Calculated properties

A neutral Si atom on Ge's site in unpassivated, adsorbate-free Ge(001) surface, 2×1 (lateral cell area of 1.28 nm²) was studied in rev-vdW-DF2//r²SCAN+rVV10 (remark: r2SCAN+rVV10 missed its lab check), where its E<sub>seg</sub>, 9th → 1st (outermost) layer (negative if favorable) equals 0.25 eV, its segregation energy from the ninth to the second atomic layer, negative if favourable equals 0.07 eV, its segregation energy from the ninth to the third atomic layer (between the dimer rows), negative if favourable equals 0.04 eV, its E<sub>seg</sub>(9→3), site below a dimer row, negative = favourable equals -0.01 eV, its segregation energy from the ninth to the fourth atomic layer (between the dimer rows), negative if favourable equals 0.04 eV and its E<sub>seg</sub>(9→4), site below a dimer row, negative = favourable equals -0.03 eV. Within RPBE//r²SCAN+rVV10, a neutral Sn atom on Si's site in H-terminated Si(001)-(2×1) under +1.5% biaxial strain (lateral cell size 2.44 nm²) (remark: r2SCAN+rVV10 missed its lab check) is found to have a segregation energy from the ninth atomic layer to the top atomic layer (negative if favourable) of -0.09 eV, a segregation energy from the ninth atomic layer to the second atomic layer (negative if favourable) of -0.17 eV, a segregation energy from the ninth atomic layer to the third atomic layer (between the dimer rows) (negative if favourable) of -0.28 eV, a segregation energy from the ninth atomic layer to the third atomic layer (under a dimer row) (negative if favourable) of 0.11 eV, a segregation energy from the ninth atomic layer to the fourth atomic layer (between the dimer rows) (negative if favourable) of -0.20 eV and a segregation energy from the ninth atomic layer to the fourth atomic layer (under a dimer row) (negative if favourable) of 0.17 eV.